| Compound | Symmetry | Method | Result |
|---|---|---|---|
| triclinic As<sub>3</sub>H<sub>5</sub>O<sub>10</sub> | P-1 | r2SCAN+rVV10 | E<sub>exf</sub> 35.0 meV/Å^2; exfoliation energy per atom 64 meV/atom; exfoliation energy E<sub>exf</sub> with the layer frozen at its bulk geometry 56.4 meV/Å^2; monolayer IP 8.03 eV; χ (monolayer) 3.52 eV |
| orthorhombic ClFeO | Pmmn | r2SCAN+U+rVV10 | E<sub>exf</sub> 14.7 meV/Å^2; exfoliation energy per atom 30 meV/atom; monolayer IP 7.81 eV; χ (monolayer) 5.62 eV |
| CuC3NH4I | P-1 | r2SCAN+rVV10 | E<sub>exf</sub> 14.3 meV/Å^2; exfoliation energy per atom 26 meV/atom; monolayer IP 4.51 eV |
| rhombohedral AsHf<sub>2</sub>Te<sub>2</sub> | R-3m | r2SCAN+rVV10 | E<sub>exf</sub> 22.4 meV/Å^2; exfoliation energy per atom 58 meV/atom; monolayer density of states at the Fermi level 0.28 per eV per atom; monolayer work function 4.87 eV; monolayer thickness t (top to bottom atomic plane) 6.61 Å |
| trigonal TaTe<sub>2</sub> | P-3m1 | r2SCAN+rVV10 | E<sub>exf</sub> 24.1 meV/Å^2; exfoliation energy per atom 95 meV/atom; monolayer density of states at the Fermi level 0.48 per eV per atom; monolayer work function 4.50 eV; net magnetic moment of the monolayer 0.35 μB per formula unit |
| GeP | P-3m1 | r2SCAN+rVV10 | E<sub>exf</sub> 16.9 meV/Å^2; exfoliation energy per atom 48 meV/atom; exfoliation energy from a more stable stacking 18.1 meV/Å^2; monolayer IP 6.02 eV |
| CeSe₂Cl₂ | C2/m | r2SCAN+rVV10 | E<sub>exf</sub> 14.2 meV/Å^2; exfoliation energy per atom 64 meV/atom; monolayer IP 6.23 eV; χ (monolayer) 5.55 eV |
| trigonal BaNi<sub>3</sub>Sr | P3m1 | r2SCAN+rVV10 | E<sub>exf</sub> 48.1 meV/Å^2; exfoliation energy per atom 140 meV/atom; monolayer density of states at the Fermi level 0.76 per eV per atom; vacuum potential jump across the isolated layer 0.35 eV; net magnetic moment of the monolayer 1.16 μB per formula unit |
| tetragonal F<sub>12</sub>P<sub>2</sub>Pb | P-4m2 | r2SCAN+rVV10 | E<sub>exf</sub> 9.4 meV/Å^2; exfoliation energy per atom 18 meV/atom; monolayer IP 10.51 eV |
| rhombohedral BN | R3m | r2SCAN+rVV10 | E<sub>exf</sub> 22.1 meV/Å^2; exfoliation energy per atom 60 meV/atom; monolayer IP 6.04 eV; χ (monolayer) 0.84 eV |
| PaOSeI | R3m | r2SCAN+rVV10 | E<sub>exf</sub> 20.0 meV/Å^2; exfoliation energy per atom 65 meV/atom; vacuum potential jump across the isolated layer 0.42 eV |
| Cu2WSe4 | P-42m | r2SCAN+rVV10 | E<sub>exf</sub> 18.5 meV/Å^2; exfoliation energy per atom 80 meV/atom; exfoliation energy from a more stable stacking 20.3 meV/Å^2 |
| monoclinic Sn<sub>2</sub>Te<sub>5</sub> | C2/m | r2SCAN+rVV10 | E<sub>exf</sub> 24.3 meV/Å^2; exfoliation energy per atom 144 meV/atom; monolayer IP 4.80 eV; χ (monolayer) 3.67 eV |
| RuBr₂F | Immm | r2SCAN+rVV10 | E<sub>exf</sub> 16.7 meV/Å^2; exfoliation energy per atom 61 meV/atom; monolayer density of states at the Fermi level 0.57 per eV per atom; monolayer work function 5.46 eV |
| Sb2OTe2 | C2/m | r2SCAN+rVV10 | E<sub>exf</sub> 25.9 meV/Å^2; exfoliation energy per atom 123 meV/atom; monolayer IP 4.73 eV |
| orthorhombic CuC<sub>5</sub>O<sub>2</sub>N<sub>2</sub>H<sub>3</sub>Br | Pmc2<sub>1</sub> | r2SCAN+rVV10 | E<sub>exf</sub> 23.8 meV/Å^2; exfoliation energy per atom 45 meV/atom; monolayer density of states at the Fermi level 0.13 per eV per atom; monolayer work function 4.38 eV |
| orthorhombic CrIrTe | Cmcm | r2SCAN+rVV10 | E<sub>exf</sub> 25.0 meV/Å^2; exfoliation energy per atom 61 meV/atom; monolayer density of states at the Fermi level 0.37 per eV per atom; monolayer work function 4.79 eV; monolayer thickness t (top to bottom atomic plane) 5.52 Å |
| orthorhombic AlGeI | Cmcm | r2SCAN+rVV10 | E<sub>exf</sub> 13.9 meV/Å^2; exfoliation energy per atom 40 meV/atom; monolayer IP 4.03 eV; χ (monolayer) 3.29 eV |
| WO(SO4)2 | P21/c | r2SCAN+rVV10 | E<sub>exf</sub> 14.8 meV/Å^2; exfoliation energy per atom 32 meV/atom; monolayer IP 9.43 eV; χ (monolayer) 5.21 eV |
| Gd2PbAt2 | P-3m1 | r2SCAN+rVV10 | E<sub>exf</sub> 14.0 meV/Å^2; exfoliation energy per atom 48 meV/atom; exfoliation energy from a more stable stacking 14.4 meV/Å^2 |
| rhombohedral AlGeS | R-3m | r2SCAN+rVV10 | E<sub>exf</sub> 15.3 meV/Å^2; exfoliation energy per atom 31 meV/atom; monolayer IP 4.09 eV; χ (monolayer) 3.38 eV |
| monoclinic EuH<sub>2</sub>NO<sub>5</sub> | P2<sub>1</sub> | r2SCAN+rVV10 | E<sub>exf</sub> 54.7 meV/Å^2; exfoliation energy per atom 71 meV/atom; exfoliation energy E<sub>exf</sub> with the layer frozen at its bulk geometry 67.8 meV/Å^2; monolayer IP 8.18 eV |
| trigonal F<sub>6</sub>GaGeIn | P3m1 | r2SCAN+rVV10 | E<sub>exf</sub> 12.7 meV/Å^2; exfoliation energy per atom 38 meV/atom; exfoliation energy E<sub>exf</sub> with the layer frozen at its bulk geometry 18.4 meV/Å^2; vacuum potential jump across the isolated layer 1.20 eV |
| rhombohedral Bi<sub>2</sub>Se<sub>2</sub>Te | R3m | r2SCAN+rVV10 | E<sub>exf</sub> 19.5 meV/Å^2; exfoliation energy per atom 60 meV/atom; vacuum potential jump across the isolated layer 0.53 eV; monolayer thickness t (top to bottom atomic plane) 7.12 Å |
| rhombohedral Cl<sub>6</sub>Cu<sub>2</sub>Re | R-3 | r2SCAN+rVV10 | E<sub>exf</sub> 18.4 meV/Å^2; exfoliation energy per atom 68 meV/atom; monolayer IP 5.95 eV |
| PbBi2Po4 | R-3m | r2SCAN+rVV10 | E<sub>exf</sub> 24.3 meV/Å^2; exfoliation energy per atom 62 meV/atom; monolayer IP 5.05 eV |
| tetragonal BiIO | P4/nmm | r2SCAN+rVV10 | E<sub>exf</sub> 17.4 meV/Å^2; exfoliation energy per atom 46 meV/atom; monolayer IP 6.60 eV |
| monoclinic C<sub>2</sub>H<sub>3</sub>CuN<sub>4</sub> | P2<sub>1</sub>/c | r2SCAN+rVV10 | E<sub>exf</sub> 23.1 meV/Å^2; exfoliation energy per atom 61 meV/atom; monolayer IP 3.64 eV; χ (monolayer) 0.76 eV; monolayer thickness t (top to bottom atomic plane) 4.03 Å |
| orthorhombic InSbTe<sub>3</sub> | Pnma | r2SCAN+rVV10 | E<sub>exf</sub> 19.3 meV/Å^2; exfoliation energy per atom 92 meV/atom; monolayer IP 5.06 eV |
| monoclinic B<sub>2</sub>CdF<sub>10</sub>Xe | P2<sub>1</sub>/c | r2SCAN+rVV10 | E<sub>exf</sub> 19.4 meV/Å^2; exfoliation energy per atom 27 meV/atom; monolayer IP 8.71 eV |
| monoclinic SSeTl<sub>4</sub> | C2/m | r2SCAN+rVV10 | E<sub>exf</sub> 19.7 meV/Å^2; exfoliation energy per atom 106 meV/atom; exfoliation energy E<sub>exf</sub> with the layer frozen at its bulk geometry 24.0 meV/Å^2 |
| orthorhombic OSn | Pmn2<sub>1</sub> | r2SCAN+rVV10 | E<sub>exf</sub> 22.3 meV/Å^2; exfoliation energy per atom 74 meV/atom; monolayer IP 5.72 eV |